Computed values

[GGA-PBE] ordered Cd0.2Zn0.8S0.2Se0.8 (space group R3m), uniaxial strain ∥ [0001]: -0.75%: energy relative to the unstrained cell = 0.414 meV/atom, uniaxial stress, positive in tension = -0.664 GPa
[PBE+D3(BJ)] ordered In0.75Ga0.25Se0.5S0.5 (space group P3m1), biaxial ε_∥ = +3%, (0001) plane: energy relative to the unstrained cell = 11.26 meV/atom, mean in-plane stress, positive in tension = 2.269 GPa
[GGA-PBE] WS2, sheet, -1.5% biaxial strain in its plane: energy relative to the unstrained cell = 7.835 meV/atom, mean in-plane stress, positive in tension = -2.954 N/m
[GGA-PBEsol] Sc3InAl2N6 (space group Cm), +1.5% biaxial strain in the (001) plane, other dimensions held: energy relative to the unstrained cell = 7.782 meV/atom, mean in-plane stress, positive in tension = 7.697 GPa
[SevenNet-l3i5 (machine-learned potential)] ordered Sn0.5Si2Ge1.5C (space group Cm), uniaxial strain ∥ [001]: +2%: energy relative to the unstrained cell = 2.700 meV/atom, uniaxial stress, positive in tension = 2.454 GPa
[GGA-PBEsol] In2Te5 (diindium pentatelluride) (space group I4/m), uniaxial strain ∥ [001]: +1.5%: energy relative to the unstrained cell = 1.156 meV/atom, uniaxial stress, positive in tension = 0.747 GPa
[PET-OMat-S (machine-learned potential)] GaAlB3N5 (space group R3m), +1.5% equibiaxial strain in (11-20), other strain components zero: energy relative to the unstrained cell = 6.968 meV/atom, mean in-plane stress, positive in tension = 9.123 GPa
[GGA-PBEsol] YScAlN3 (space group Imm2), -3% equibiaxial strain in (010), other strain components zero: energy relative to the unstrained cell = 36.79 meV/atom, mean in-plane stress, positive in tension = -18.46 GPa
[SevenNet-0 (machine-learned potential)] W5Mo3 (space group P2), +1.12% shear strain between [001] and [010]: energy relative to the unstrained cell = 0.128 meV/atom, shear stress = 0.222 GPa
[GGA-PBE] TiVO4 (space group Cm), +2.4% biaxial strain in the (010) plane, other dimensions held (remark: doubtful): energy relative to the unstrained cell = 15.15 meV/atom
[MACE-MPA-0 (machine-learned potential)] Ge2Si3 (space group R3m), -2.4% biaxial strain in the (0001) plane: energy relative to the unstrained cell = 14.79 meV/atom, mean in-plane stress, positive in tension = -4.752 GPa
[CHGNet 0.3.0 (machine-learned potential)] TiMo5 (space group P4/mmm), -1% uniaxial strain along [100]: energy relative to the unstrained cell = 0.713 meV/atom, uniaxial stress, positive in tension = -1.457 GPa
[PET-OMat-S (machine-learned potential)] zinc-blende ZnS (space group F-43m), +1.6% uniaxial strain along [111]: energy relative to the unstrained cell = 1.826 meV/atom, uniaxial stress, positive in tension = 1.835 GPa
[PET-MAD-S 1.6+D3(BJ) (machine-learned potential)] ordered BiSbS1.5Te1.5 (space group Cm), uniaxial strain ∥ [010]: -0.75%: energy relative to the unstrained cell = 0.260 meV/atom, uniaxial stress, positive in tension = -0.385 GPa
[MEAM (force field)] PdNi2 (space group Immm), biaxial ε_∥ = +2%, (010) plane: energy relative to the unstrained cell = 5.470 meV/atom, mean in-plane stress, positive in tension = 3.448 GPa
[PET-OMat-S (machine-learned potential)] LaPdFeGe2 (space group F222), biaxial ε_∥ = -2.4%, (001) plane: energy relative to the unstrained cell = 6.027 meV/atom, mean in-plane stress, positive in tension = -2.052 GPa
[rVV10] ordered W0.5Mo0.5Te2 (space group P-6m2), uniaxial strain ∥ [1-100]: +1.6%: energy relative to the unstrained cell = 2.174 meV/atom, uniaxial stress, positive in tension = 1.638 GPa
[non-SCC DFTB (tight binding)] beta-quartz silicon(IV) oxide, [0001], [11-20] shear strain component = +2.4%: energy relative to the unstrained cell = 0.078 meV/atom, shear stress = 0.303 GPa
[GGA-PBEsol] HfTiO4 (space group Pmn21), -3% uniaxial strain along [010]: energy relative to the unstrained cell = 2.514 meV/atom, uniaxial stress, positive in tension = -0.893 GPa
[PET-OMAD-S (machine-learned potential)] Co2ZrSi6 (space group P-3m1), biaxial ε_∥ = -1%, (11-20) plane: energy relative to the unstrained cell = 2.460 meV/atom, mean in-plane stress, positive in tension = -2.801 GPa
[GGA-PBE] LuSbPNF2 (space group Pm), biaxial ε_∥ = +1.6%, (010) plane: energy relative to the unstrained cell = 3.417 meV/atom, mean in-plane stress, positive in tension = 2.038 GPa
[MACE-MPA-0 (machine-learned potential)] ZnGeN2 (space group P21/c), -0.75% biaxial strain in the (001) plane: energy relative to the unstrained cell = 1.194 meV/atom, mean in-plane stress, positive in tension = -2.064 GPa
[PET-MAD-S 1.6 (machine-learned potential)] ordered Ta0.25Nb0.75N (space group P-6m2), uniaxial strain ∥ [11-20]: -0.8%: energy relative to the unstrained cell = 1.014 meV/atom, uniaxial stress, positive in tension = -3.647 GPa
[PET-MAD-S 1.6 (machine-learned potential)] W2Mo (space group P-3m1), +3% biaxial strain in the (0001) plane, other dimensions held: energy relative to the unstrained cell = 43.55 meV/atom, mean in-plane stress, positive in tension = 13.95 GPa
[MACE-MPA-0+D3(BJ) (machine-learned potential)] InGa2AlO6 (space group R3), -3% uniaxial strain along [11-20]: energy relative to the unstrained cell = 7.588 meV/atom, uniaxial stress, positive in tension = -7.836 GPa
[GGA-PBE] BaTiTe2H2 (space group Pmm2), +2.25% equibiaxial strain in (100), other strain components zero: energy relative to the unstrained cell = 8.443 meV/atom, mean in-plane stress, positive in tension = 2.867 GPa
[PBE+D3(BJ)] NbWMo2S8 (space group P3m1), +2% biaxial strain in the (0001) plane, other dimensions held: energy relative to the unstrained cell = 11.11 meV/atom, mean in-plane stress, positive in tension = 5.141 GPa
[PET-OMAD-S (machine-learned potential)] Co2NiSi6 (space group I4/mmm), uniaxial strain ∥ [110]: -2%: energy relative to the unstrained cell = 2.665 meV/atom, uniaxial stress, positive in tension = -3.468 GPa
[PET-OMAD-S (machine-learned potential)] InGaAlP3 (space group P3m1), biaxial ε_∥ = +2.25%, (11-20) plane: energy relative to the unstrained cell = 9.998 meV/atom, mean in-plane stress, positive in tension = 3.208 GPa
[GGA-PBEsol] Zn2SnSiO6 (space group R3), +3% biaxial strain in the (11-20) plane, other dimensions held: energy relative to the unstrained cell = 23.75 meV/atom, mean in-plane stress, positive in tension = 12.39 GPa
[GGA-PBE] ordered Rb3Ga0.5Al0.5O3 (space group Cm), -3.6% equibiaxial strain in (001), other strain components zero: energy relative to the unstrained cell = 14.70 meV/atom, mean in-plane stress, positive in tension = -3.254 GPa
[PET-OMAD-S (machine-learned potential)] TaW3GeSi7 (space group Cm), uniaxial strain ∥ [010]: +1.5%: energy relative to the unstrained cell = 2.787 meV/atom, uniaxial stress, positive in tension = 4.336 GPa